HSE06 predicts that rhombohedral lithium scandium titanium oxide (LiScTi$_2$O$_6$) [#146] has a calculated band-gap energy of 5.22 eV.
r2SCAN+U gives monoclinic lithium chromium molybdenum oxide (LiCrMo$_2$O$_8$) [#3] a calculated band-gap energy of 1.91 eV.
r2SCAN predicts that trigonal Be$_6$B$_2$C$_3$ [#164] has a calculated band-gap energy of 0.00 eV.
r2SCAN predicts that rhombohedral lithium molybdenum oxide (Li$_5$Mo$_3$O$_8$) [#160] has a calculated band-gap energy of 0.07 eV.
HSE06 predicts that tetragonal MgGa$_2$S$_4$ (magnesium gallium sulfide) [#82] has a calculated band-gap energy of 3.91 eV.
HSE06 predicts that rhombohedral lutetium indium oxide (LuInO$_3$) [#161] has a calculated band-gap energy of 4.09 eV.
HSE06 predicts that cubic potassium lanthanum oxide (KLaO$_2$) [#227] has a calculated band-gap energy of 4.75 eV.
r2SCAN gives rhombohedral CaAl$_2$O$_6$Te [#146] a calculated band-gap energy of 3.61 eV.